First-principles data

r²SCAN gives NASICON-type SrZr4(PO4)6 a percent change in lattice parameter a per 1% change in volume of 0.49 and a linear strain along c (%) per 1% increase in volume of 0.02. r²SCAN gives monoclinic Y7ScO12 (space group C2/c, No. 15) a specific heat (300 K) of 0.472 kJ/(kg K). HSE06 gives monoclinic Gd3ONSe2 (space group C2/m, No. 12) an electronic contribution to the dielectric constant of 5.92, a refractive index of 2.43, a double refraction of 0.081, a sub-gap reflectivity R of 0.174 and a clamped-ion polarisability of 22.2 Å³ per formula unit. r2SCAN+SOC gives n-type carriers in monoclinic Cd2P3I (space group C2/c, No. 15) an absolute Seebeck coefficient S(T = 900 K) at doping level N = 1e+18 cm⁻³ of -571 μV/K, an absolute Seebeck coefficient S(T = 900 K) at doping level N = 1e+19 cm⁻³ of -375 μV/K, an absolute Seebeck coefficient S(T = 900 K) at doping level N = 1e+20 cm⁻³ of -200 μV/K and an absolute Seebeck coefficient S(T = 900 K) at doping level N = 1e+21 cm⁻³ of -104 μV/K. r2SCAN+SOC gives n-type carriers in orthorhombic CsBeF3 (space group Pnma, No. 62) an absolute Seebeck coefficient S(T = 600 K) at doping level N = 1e+18 cm⁻³ of -502 μV/K, an absolute Seebeck coefficient S(T = 600 K) at doping level N = 1e+19 cm⁻³ of -306 μV/K and an absolute Seebeck coefficient S(T = 600 K) at doping level N = 1e+20 cm⁻³ of -132 μV/K. r2SCAN+SOC predicts that electrons in Ag2ZnSnS4 (space group I-4) has an absolute Seebeck coefficient S(T = 600 K) at doping level N = 1e+18 cm⁻³ of -356 μV/K, an absolute Seebeck coefficient S(T = 600 K) at doping level N = 1e+19 cm⁻³ of -173 μV/K and an absolute Seebeck coefficient S(T = 600 K) at doping level N = 1e+20 cm⁻³ of -58 μV/K. r²SCAN gives trigonal LaGeSbO6 (space group P312, No. 149) a frequency of the strongest IR mode of 500 1/cm, an intensity of the strongest infrared line of 1997 km/mol, a total integrated IR intensity of 6984 km/mol and an ωLO,max of 721 1/cm. r2SCAN+rVV10 predicts that InSbS4 (space group P2/m) (at 600 K) has an a-axis lattice thermal conductivity of 4.8 W/m-K, a b-direction phonon thermal conductivity kph of 5.4 W/m-K and a c-axis phonon thermal conductivity kph of 0.93 W/m-K. r2SCAN+U gives Ba4LaMn3O12 (space group R-3m) an rms displacement of O along c at 298 K of 0.117 Å and a square root of the mean-square displacement (MSD) of O along an axis normal to c at 298 K of 0.107 Å. r²SCAN predicts that SrLaMgTaO6 (space group Pc) (at 300 K) has an a-axis lattice thermal conductivity of 3.7 W/m-K, a b-direction phonon thermal conductivity kph of 3.1 W/m-K and a c-axis phonon thermal conductivity kph of 3.6 W/m-K. r²SCAN gives monoclinic Sr3MgGe2O8 (space group C2/c, No. 15) an rms vibrational amplitude of strontium along a single axis at T = 298 K of 0.104 Å, an rms vibrational amplitude of magnesium along a single axis at T = 298 K of 0.079 Å, an rms vibrational amplitude of germanium along a single axis at T = 298 K of 0.068 Å and an rms vibrational amplitude of oxygen along a single axis at T = 298 K of 0.109 Å. HSE06+SOC gives hole carriers in monoclinic CaSeO3 (space group P21/c, No. 14) a maximum S²σ/τ at 300 K of 17 ×10¹⁰ W/(m K² s), a maximum S²σ/τ at 600 K of 27 ×10¹⁰ W/(m K² s) and a maximum S²σ/τ at 900 K of 28 ×10¹⁰ W/(m K² s).